## alpha-quartz silica, S–vacancy defect pair (S_O–V_O), charge +1, spin 1/2, about C1 symmetry, nucleus: O with 2 Si at 1.61 Å, 1.61 Å from the atom with the most spin
HSE results
remark: this charge is never the stable one
isotropic ¹⁷O hyperfine coupling a: -51.2 MHz
axial ¹⁷O hyperfine coupling b (A∥ = a + 2b): -7.99 MHz
quadrupole coupling eQVzz/h of ¹⁷O: -5.31 MHz
field-gradient asymmetry η: 0.10
net spin on the atom (in its Voronoi cell): 0.052 electrons
net s spin on the atom (in its PAW sphere): 0.006 electrons

## gas-phase ligand exchange TiCpCl3 + SiH3N(CH3)2 → Ti(N(CH3)2)CpCl2 + SiH3Cl
PBE0-D3(BJ)//ωB97X-D3(BJ) results
remark: not checked against measurements
activation enthalpy at 298 K (from separated reactants, singlet path): 54.4 kJ/mol

## Ti diffusion along the coincidence interface of Ru(0001) with Si-terminated 3C-SiC(111), matched at 4:3 surface cells, rotated by 30°, SiC strained by 1.4% and 1.4%
RPBE results
remark: the same calculation in r2SCAN missed its lab check; an idealized interface
energy of the substitutional Ti above the most stable state of Ti there: 0.00 eV
energy of the pair of substitutional Ti and a vacancy on Ru sites above the most stable state of Ti there: 1.94 eV
energy of the Ti interstitial or interstitialcy above the most stable state of Ti there: 3.16 eV

## a free-standing (100) film of 6 cation layers cut from cubic (Fm-3m) HfO2, with 1 H2O taken up on each face per 25 Å² cell
HSE06 on r2SCAN+rVV10 geometries results
remark: not checked against measurements; the film left that phase as it relaxed, and what it became depends on the search; sensitive to the arrangement of H; the k-mesh can miss a band edge
ionisation energy (mean of both faces): 7.50 eV
electron affinity (mean of both faces): 1.67 eV
calculated band gap (counting any surface states): 5.83 eV

## gas-phase silyl group transfer between ScCl3 and Si2Cl6 producing Sc(SiCl3)Cl2 and SiCl4
ωB97X-D3(BJ) results
remark: an atom bridges the metal and another atom in the product
Sc-Si distance (new bond in the first product): 2.62 Å
Sc-Si Mayer bond order (new bond in the first product): 0.70
Hirshfeld charge on the Sc in the first product: 0.49 e

## free-standing rock-salt (Fm-3m) MgO(100) slab with 8 cation layers, 2×2 in-plane cell, uptake of 4 HF per face per 35 Å²
r2SCAN+rVV10 results
remark: not checked against measurements; sensitive to the arrangement of H
magnitude of the difference between its faces' vacuum levels: 0.00 eV
change in ionisation energy from the bare film (from the bulk band edge, mean of both faces): 0.02 eV

## β-Si3N4(0001) with surface group densities of 6.0 nm⁻² for NH2 and 6.0 nm⁻² for NH, etch step (*N)2(*NH)SiCl + H2O(g) → (*N)2(*NH)Si(OH) + HCl(g) (H2O replacing Cl), cell area 1.50 nm²
rev-vdW-DF2//r2SCAN+rVV10 results
remark: not checked against measurements
adsorption energy before reaction (negative if bound): -0.41 eV
reaction energy (from the separated reactants to the separated products): 0.07 eV
reaction energy (from the separated reactants to the separated products, at the best site found): -0.27 eV
reaction energy (from the separated reactants to the adsorbed products, before desorption): -0.17 eV

## surface decomposition of AlClF2* to AlF2* + Cl* on the Al termination of Ni2Al3(10-11)
RPBE//rev-vdW-DF2 results
remark: this method puts whole depositions too far uphill
reaction energy (each species adsorbed separately): 0.14 eV

## the gas-phase protolysis Ti(N(CH3)2)2Cl2 + HCOOH → Ti(N(CH3)2)2(HCOO)Cl + HCl
PW6B95-D3(BJ)//ωB97X-D3(BJ) results
remark: the same calculation in ωB97M-V missed its lab check on transition metals' reaction enthalpies
reaction enthalpy at 298 K: 13.5 kJ/mol

## Si2Cl6* → 2 SiCl3* on Si-terminated tetragonal MoSi2(112) with 4.8 I/nm² preadsorbed, supercell area of 1.24 nm²
harmonic transition-state theory on r2SCAN+rVV10//rev-vdW-DF2 results
remark: the same calculation in rev-vdW-DF2 missed its lab check on clean surfaces' barriers; the barrier may be too high, as the path starts above the reactants' lowest state; the surface itself rearranges; the layer rearranges into a higher form than its reference, and a lower one may exist; may be too fast, as any rise to the separated fragments isn't counted
log10 of the forward rate constant in s⁻¹ (200 °C): -18.8
log10 of the forward rate constant in s⁻¹ (300 °C): -13.4
log10 of the forward rate constant in s⁻¹ (400 °C): -9.7
log10 of the reaction probability per collision from the gas (300 °C, if the layer doesn't block it): -26.9

## reaction Al(C2H5)2(acac)* → Al(C2H5)(acac)* + C2H5* on Al/Ru-terminated RuAl(110), acac: acetylacetonate
rev-vdW-DF2 results
remark: this method puts whole depositions too far uphill
reaction energy (each species adsorbed separately): -0.33 eV

## silicon (Si), complex of a substitutional Au dopant and a vanadium interstitial, charge -1, spin 3/2, about C3v symmetry, nucleus: Au with 4 Si at 2.31 to 2.46 Å and 1 V at 2.61 Å, part of the defect, 2.61 Å from the atom with the most spin
HSE results
remark: transition-metal guests' couplings missed their lab check; sensitive to the k-mesh
isotropic ¹⁹⁷Au hyperfine coupling a: 14.6 MHz
axial ¹⁹⁷Au hyperfine coupling b (A∥ = a + 2b): 1.41 MHz